Compound & Case & Theory & Remark & Result \\
\hline
amorphous In-Ga-Zn-O (In:Ga:Zn = 1:1:4) & H atom (neighbours Zn at 1.63 Å (which has 3 O), Zn at 1.98 Å (4 O); nearest O at 2.72 and 2.72 Å) at interstitial H (charge -1; as H on metal; nearest metals Zn at 1.6 Å, Zn at 2.0 Å, Zn at 2.5 Å, Zn at 2.7 Å and Zn at 3.1 Å) & HSE06 on r2SCAN geometries & such values missed their lab check, which had only other elements; a learned potential made the glass; usually not the lowest form at this charge & electric quadrupole coupling constant C_Q of the ²H nucleus 0.055 MHz; EFG asymmetry parameter η 0.31 \\
hydroxylated α-cristobalite SiO$_{2}$(101) (4.9 single silanols/nm²) after adsorption of 2.5 HF/nm² & reaction HF(g) → HF(surface, split or whole), 1.63 nm² surface cell & (RPA+rSE)@PBEsol//r2SCAN+rVV10 & not checked against measurements & avg. reaction energy, zero to current coverage -1.05 eV \\
H/Ge(100)-(2×1) with H-Ge-Ge-H dimers & etch step (*Ge)2(*GeH)GeH + HF(g) → (*Ge)2GeHF + *GeH2 (HF breaking the Ge-Ge dimer bond), 1.28 nm² surface cell & r2SCAN+rVV10 & - & ZPE correction to the activation energy from the adsorbed state -0.04 eV; zero-point vibrational energy (ZPVE) contribution to the transition state energy relative to isolated reactants -0.01 eV; ZPE correction to E$_{ads}$ (before reaction) 0.04 eV; ZPE correction to the reaction energy (separated reactants → product) 0.01 eV \\
interstitial H in amorphous InGaZnO4 & Fermi level at the conduction band minimum, against ½H2 & DD-PBE0 & a learned potential made the glass; not checked against measurements & standard deviation over samples of the formation energy at the most stable site, charge +1 0.15 eV; standard deviation among samples of the energy of formation at the energetically most favourable site for charge -1, considering only hydridic H at charge -1 0.15 eV \\